With scalar-relativistic PBE0, we obtain for an isolated neutral Cr–Nb atom pair (head-on impact, CM-frame energies, lowest electronic state obtained) (remark: not checked against measurements) a distance of closest approach at 1 eV of 1.617 angstrom, a distance of closest approach at 3 eV of 1.512 angstrom, a distance of closest approach at 10 eV of 1.368 angstrom, a distance of closest approach at 30 eV of 1.204 angstrom, a distance of closest approach at 100 eV of 0.992 angstrom and a distance of closest approach at 300 eV of 0.796 angstrom.

Calculations on the band of the Si-O stretch of OH bonded to Si (the lower in wavenumber of 2 such; one mode per cell) at the reacting site after the step O-SiH3* + H2O → O-SiH2(OH)* + H2 (earlier: SiH3(NiPr2) binds at O-H and loses NiPr2 as HNiPr2) on (101) surface of α-cristobalite SiO$_2$ with 4.9 Q³ silanols/nm² (A$_{cell}$ = 1.6 nm²) with GGA-PBEsol (remark: not checked against measurements; the product may have lower forms) yield an IR intensity per cell with the field normal to the surface of 9.1 km/mol.

Calculations on gaseous GeH2Me (name: dihydrido(methyl)germanium) with ωB97M-V//ωB97X-D3(BJ) yield a contribution of germanium 4p atomic orbitals to the molecular orbital holding the excess electron in the relaxed anion of 66 %, a contribution of germanium 4s atomic orbitals to the molecular orbital holding the excess electron in the relaxed anion of 18 %, a contribution of hydrogen 1s atomic orbitals to the molecular orbital holding the excess electron in the relaxed anion of 10 %, a contribution of carbon 2p atomic orbitals to the molecular orbital holding the excess electron in the relaxed anion of 5 % and a √⟨r²⟩ of the excess-electron orbital at the anion's equilibrium structure of 1.8 angstrom.

Calculations on hexagonal intermetallic MgAu$_2$Ga in P6$_3$/mmc (geometry optimized at the r²SCAN level) with r2SCAN meta-GGA yield a Fermi velocity averaged over the Fermi surface of 12.2 ×10⁵ m/s.

With r2SCAN-D4//ωB97X-D3(BJ), we obtain for the gas-phase dissociative electron attachment e⁻ + AlCl(NH2)2 → AlCl(NH2) + NH2⁻ (remark: not checked against measurements) a thermochemical threshold at 0 K of 3.78 eV.

With rev-vdW-DF2//r2SCAN+rVV10, we obtain for the reaction MoCl5 → MoCl4* + Cl* at a full inhibitor layer of acetylacetone (enol) (bound by Hacac → C5H7O2* + H*; 2.6 per nm²), less one molecule per cell, on clean C54-TiSi$_2$(001) surface (slab cell with a surface area of 1.57 nm²) (remark: not checked against measurements; from a constrained structure, not a true saddle; the inhibitors move aside, over an unknown barrier; the slab has a lower form) a ΔE$_{TS}$ (vs. separated reactants) of -5.12 eV, a transition-state energy relative to the adsorbed state of 0.15 eV and a shift of the transition-state energy by the inhibitor, inhibited less uninhibited surface, each at its best site of 1.69 eV.

Calculations on Mn_Ga at the (111) CTB in cubic gallium arsenide (GaAs) in F$\bar{4}$3m (ortho-twin, in the -1 charge state) with HSE06 on r2SCAN geometries (remark: not checked against measurements) yield a dopant segregation energy at the site closest to the fault plane, taken from the side of the polar fault with the lower dopant energy, negative values meaning segregation is favored of -0.022 eV.

Calculations on gaseous Si(O)MeF (name: fluoro(methyl)oxosilicon) with ωB97M-V without VV10//ωB97X-D3(BJ) yield a μ of 4.44 D.

Calculations on the aqueous cleavage of the Si-H bond of Si(GeH3)2(SiH3)-H (a cluster model of SiGe) by HF (3 further explicit waters, etchant at 1 mol/L, associative path) with LC-ωPBE-D3(BJ)/SMD//B3LYP-D4 (remark: this method missed its lab check; the change with temperature is unreliable) yield a log₁₀(k$_{TST}$/s⁻¹) per bond (80 °C, [etchant] = 1 M) of -2.1.

With r2SCAN molecular dynamics, we obtain for one impact of a neutral 5 eV Ar atom on (0001) plane of graphite (incidence angle 60° from the surface normal, impact parameters 1.62 and 0.99 Å to two top-layer C atoms, slab at 0 K) (remark: not checked against measurements; the total energy wasn't well conserved; the error in the total energy is over a tenth of the energy lost; one trajectory, not a mean) a kinetic energy retained by the reflected argon of 3.79 eV and a fraction of incident energy retained by the reflected Ar of 75.8 %.

Calculations on an N dangling bond (backed by three Ga) near the interface of SiO2 on the polar faces of GaN (0.8 Å into the GaN from interface 2, the N face, (000-1), of GaN against SiO2, total charge 0, reaction: N• + H2 → N-H + H) with HSE06 hybrid DFT (remark: one path at one site in one model; not checked against measurements) yield a reaction energy, ΔE of -0.46 eV.

With r2SCAN+rVV10, we obtain for acetic acid adsorbed on bare amorphous InGaZnO4 (undissociated, 0.86 molecules/nm²) (remark: one small patch, and a learned potential made the glass; at best metastable, as a reacted form is lower in r2SCAN+rVV10) a total Bader charge summed over the adsorbate atoms, net of nuclear charge of 0.00 e and an adsorption-induced vacuum level shift of -0.52 eV.

Calculations on the reaction 1/2 Cl2(g) → Cl(surface) on initially bare Si(100), with buckled dimers (p(2×2)), after adsorbing 1.7 Cl per nm² (1.18 nm² cell) with RPBE//r2SCAN+rVV10 (remark: r2SCAN+rVV10 missed its lab check on metals) yield a coverage-averaged reaction energy, 0 → this coverage of -2.38 eV.

Calculations on perovskite CaTiO$_3$ with 2 Ca replaced by La and 2 Ti by Al in a supercell of 8 formula units (one SQS supercell relaxed to zero stress, P1 symmetry, pseudocubic a ≤ b ≤ c) with DFT-LDA (remark: not checked against measurements; the perovskite cell's tilts and polarity may come from its cation order; includes local shifts around the defects) yield an average Ti polar off-centering along a of 0.020 angstrom, an avg. Ti polar shift ∥ b of 0.007 angstrom and a mean polar displacement Δ_Ti along c of 0.021 angstrom.

Calculations on the aqueous cleavage of the Si-O bond of SiF3-OSO2OH (a cluster model of SiO2 in sulfuric acid) by HF (3 further explicit waters, etchant at 1 mol/L, an alternative to the lowest path found, associative path) with ωB97M-V/SMD//B3LYP-D4 (remark: this method missed its lab check) yield a Gibbs free energy barrier at 25 °C (largest rise from the reactants or any preceding minimum) of 19.3 kJ/mol.

With r2SCAN meta-GGA, we obtain for brittle cleavage parallel to the (100) crystallographic plane of cubic magnesium aluminate (MgAl$_2$O$_4$) in Fd$\bar{3}$m (spinel structure) (remark: this method missed its lab check; the slab may have begun to change phase, so it may depend on the thickness; leaves out plastic flow and lattice trapping) a minimum Griffith mode-I fracture toughness over crack-front directions of 1.07 MPa m^0.5 and a mode I critical stress intensity factor from the Griffith criterion, maximized over crack-front directions of 1.11 MPa m^0.5.

With GGA-PBEsol, we obtain for a single In adatom on bare MgO(100) (unreacted with the surface) (remark: the same calculation in r2SCAN+rVV10 missed its lab check) a −E$_{ads}$, relative to the free atom (positive for stable adsorption) of 0.77 eV.

With r2SCAN ΔSCF on HSE06 geometries, we obtain for a Ga atom (bonded to 4 O at 1.81 to 1.90 Å; 4.3 Å into the amorphous In3GaZn2O8 from the interface) in a stack of amorphous In$_3$GaZn$_2$O$_8$ with an amorphous Al$_2$O$_3$ overlayer (remark: atoms' shifts narrowly missed their lab check; one small model of the interface) an E$_B$ − ⟨E$_B$⟩ for Ga 2p (average taken inside the amorphous In$_3$GaZn$_2$O$_8$) of 0.19 eV.

Calculations on tetraisopropoxohafnium adsorbed on amorphous TiO$_2$ with 4.1×10¹⁴ OH/cm² (1.46 nm² supercell, gas pressure 10 Pa) with transition-state theory on r2SCAN+rVV10 (remark: not checked against measurements; one patch of a glass that a learned potential made) yield a lg θ$_{eq}$ for molecular adsorption at 250 °C, with no reactions considered of 0.0.

With DD-PBE0, we obtain for H interstitial in an amorphous In-Ga mixed oxide (In:Ga = 3:1 by moles of metal) (mean over samples) (remark: a learned potential made the glass; not checked against measurements) a conduction band minimum minus the (+1/-1) transition level from the lowest formation energy over sites in each charge state (only the hydride included for -1) of -0.87 eV.

Calculations on an isolated pair of neutral Kr and Mo atoms (lowest electronic state found, relative to the separate atoms) with scalar-relativistic LDA (remark: not checked against measurements) yield an energy relative to the separated atoms at R = 2.2 Å of 1.623 eV, an energy relative to the separated atoms at R = 2.4 Å of 0.661 eV, an energy relative to the separated atoms at R = 2.6 Å of 0.222 eV, an energy relative to the separated atoms at R = 2.8 Å of 0.028 eV, an energy relative to the separated atoms at R = 3 Å of -0.054 eV and an energy relative to the separated atoms at R = 3.25 Å of -0.087 eV.

Calculations on a Zn atom (with a share of the trapped electrons; neighbours O at 1.98, 2.00 and 2.09 Å; nearest metal In at 2.58 Å; 1.82 Å from the defect) at an O vacancy (charge 0; the missing O was bonded to 3 In and 1 Zn; nearest metals In at 1.7 Å, Zn at 1.8 Å, In at 2.2 Å, In at 3.0 Å and In at 3.3 Å) in amorphous oxide of In and Zn in the atomic ratio 2:1 with HSE06 ΔSCF on r2SCAN geometries (remark: not checked against measurements; a learned potential made the glass; it may ionize in a larger cell) yield a ΔE$_B$(Zn 2p) with respect to the pristine-film Zn average of -0.19 eV.

Calculations on RuO4 adsorbed on a full inhibitor layer of octylphosphonic acid (bound by OctPO3H2 + NH2* → PC8H18O3* + NH3; 4.3 per nm²) on non-crystalline Si$_3$N$_4$ with 4.3 surface NH$_2$ and 4.3 surface NH per square nanometer (slab cell with a surface area of 1.16 nm²) with HSE06-D3(BJ)//r2SCAN+rVV10 (remark: not checked against measurements; one patch of a glass that a learned potential made; the slab has a lower form) yield a ΔE$_{ads}$ for the molecularly adsorbed state (negative = stable) of -0.39 eV.

With r2SCAN meta-GGA, we obtain for polar orthorhombic HfO$_2$ (space group 29) with cation-site Ca at 6.25% and compensating O vacancies on 3.12% of the O sublattice ((111) film, +2% epitaxial strain, one Hf$_{30}$Ca$_2$O$_{62}$ SQS supercell) (remark: not checked against measurements) an ε$_r$^S (static, mean) of 24.5, an out-of-plane static relative permittivity of the film, strain-clamped of 23.6, an ε$_∞$ (mean) of 4.57, a static k value along the long a-axis at fixed strain of 20.8, a strain-clamped static dielectric constant ε$_{bb}$ of 25.4 and a static dielectric constant parallel to the polarization axis c at constant strain of 27.3.